DFT results

Within GGA-PBEsol, monoclinic PdRhCoY<sub>4</sub> [P2/m, No. 10] is found to have a N(E) within ~0.4 eV of E<sub>F</sub> of 0.599 states/eV per atom, a modulus of rigidity (Hill average) of 33.28 GPa, an aggregate Young's modulus Y (VRH) of 88.46 GPa, a Poisson's ratio (Voigt–Reuss–Hill average) of 0.329, a longitudinal sound velocity v<sub>l</sub> (polycrystalline) of 4.367 km/s and an aggregate shear-wave velocity V<sub>S</sub> of 2.204 km/s.
Within GGA-PBEsol, orthorhombic PtCr [Pmma, No. 51] (-3% (001) biaxial strain, out-of-plane dimension fixed) is found to have a N(E) within ~0.4 eV of E<sub>F</sub> of 0.777 states/eV per atom, a largest local spin magnetic moment μ<sub>spin</sub> of 1.010 μ_B, a strain-induced change in total energy of 48.80 meV atom⁻¹ and an avg. in-plane stress (+ = tension) of -21.38 GPa. In the lab, unstrained PtCr (P4/mmm) shows an ordered moment of 2.2 μB (for Cr, neutron diffraction).
Within vdW-DF-cx, trigonal CrTa<sub>2</sub>Ba<sub>3</sub>O<sub>9</sub> [P-3m1, No. 164] is found to have a N(E) within ~0.4 eV of E<sub>F</sub> of 0.147 states/eV per atom, a spin polarisation of the electronic states near the Fermi level of -67.71 % and a largest local spin magnetic moment μ<sub>spin</sub> of 2.254 μ_B.
rhombohedral Pb<sub>3</sub>Ge<sub>12</sub>Si [R3m, No. 160] was studied in r²SCAN, where its N(E) within ~0.4 eV of E<sub>F</sub> equals 0.097 states/eV per atom.
Within GGA-PBEsol, orthorhombic Ti<sub>3</sub>Zr<sub>3</sub>C<sub>2</sub>N<sub>4</sub> [Pmm2, No. 25] is found to have a N(E) within ~0.4 eV of E<sub>F</sub> of 0.329 states/eV per atom.
Within r2SCAN+SOC, tetragonal HgCdSe<sub>2</sub> [P4/mmm, No. 123] is found to have a N(E) within ~0.4 eV of E<sub>F</sub> of 0.271 states/eV per atom.
Ba6Bi3S2 [I4/mmm] was studied in r²SCAN, where its N(E) within ~0.4 eV of E<sub>F</sub> equals 0.453 states/eV per atom, its elastic stiffness coefficient c<sub>11</sub> equals 52.43 GPa, its elastic stiffness coefficient c<sub>12</sub> equals 16.75 GPa, its elastic stiffness coefficient c<sub>13</sub> equals 17.09 GPa, its elastic stiffness coefficient c<sub>33</sub> equals 40.40 GPa and its elastic stiffness coefficient c<sub>44</sub> equals -6.27 GPa.
Within GGA-PBEsol, Mg2ZrTaN4 [Cmmm] is found to have a N(E) within ~0.4 eV of E<sub>F</sub> of 0.115 states/eV per atom and an energy difference ΔE with respect to the P2/m ordered configuration of -18.58 meV atom⁻¹.
Within LDA, orthorhombic MgCu<sub>6</sub>Ge [Amm2, No. 38] is found to have a N(E) within ~0.4 eV of E<sub>F</sub> of 0.288 states/eV per atom.
trigonal CuBaTeO<sub>6</sub> [P-31c, No. 163] was studied in GGA-PBEsol, where its N(E) within ~0.4 eV of E<sub>F</sub> equals 0.483 states/eV per atom and its energy difference ΔE with respect to the P312 ordered configuration equals -0.966 meV atom⁻¹.
Within GGA-PBEsol, monoclinic TlLaS<sub>2</sub> [P2/m, No. 10] (ordered P2/m structure with 67% unlike-atom pairs) is found to have a N(E) within ~0.4 eV of E<sub>F</sub> of 0.311 states/eV per atom and an energy difference ΔE with respect to the R-3m ordered configuration of 161.6 meV atom⁻¹.
Within WC, CrGeAl2 [I4/mmm] is found to have a N(E) within ~0.4 eV of E<sub>F</sub> of 0.565 states/eV per atom, a largest local spin magnetic moment μ<sub>spin</sub> of 1.949 μ_B, a magnetocrystalline anisotropy energy (positive for an easy axis) of 0.001 meV atom⁻¹, a magnetocrystalline anisotropy energy per unit volume (positive values favor an easy axis) of 0.017 MJ/m³ and a M<sub>orb</sub> for the most magnetic atomic species of -0.024 μ_B.